compound; system; method; result
gaseous SiMeBr3; name: tribromo(methyl)silane; ωB97M-V//ωB97X-D3(BJ); change in the cation's energy on relaxing from the neutral's geometry -0.56 eV
gaseous InCl2(OSiMe3); name: dichloro(trimethylsiloxo)indium; ωB97M-V//ωB97X-D3(BJ); "change in the cation's energy on relaxing from the neutral's geometry -1.00 eV; change in the anion's energy on relaxing from the neutral's geometry -1.43 eV"